Calculations on AgLiBeGeS4 (space group I-4) with LDA yield a computed Eg (direct) of 1.198 eV.

Calculations on VMgNaO4 (space group Cmcm) with LDA yield a computed Eg (direct) of 3.571 eV.

Calculations on Zn3BeSe4 (space group Pm) with DSH yield a computed Eg (direct) of 3.504 eV.

Calculations on Al3As2Sb (space group P3m1) with B3LYP yield a computed Eg (direct) of 1.671 eV.

With AM05, we obtain for AlPS4 (space group I-4) (biaxially strained by -3% in the (001) plane) a computed Eg (direct) of 2.627 eV.

With HSE06, we obtain for AuInTe2 (space group P1) (+1.6% biaxial strain in the (001) plane, other dimensions held) a computed Eg (direct) of 1.619 eV, an E_strain of 2.910 meV per atom and an average of the two in-plane principal stresses (tension taken as positive) of 0.831 GPa.

Calculations on In2SrP2 (space group P63/mmc) with r2SCAN yield a computed Eg (direct) of 0.734 eV.

With GW (G0W0 from HSE06), we obtain for Li3NaB2F10 (space group C2/m) a computed Eg (direct) of 12.66 eV.

With LDA, we obtain for AlGaSc2N4 (space group C2/m) a computed Eg (direct) of 1.551 eV.

With DD-r2SCANH, we obtain for Li2MgSiSe4 (space group Pmn21) a computed Eg (direct) of 4.343 eV.

With LDA, we obtain for Mg4RbP2As (space group P4/mmm) (+1.2% strain applied along the [100] axis) a computed Eg (direct) of 1.243 eV.

With HSE06, we obtain for Na2GeSeTe (space group P21/m) a computed Eg (direct) of 1.594 eV.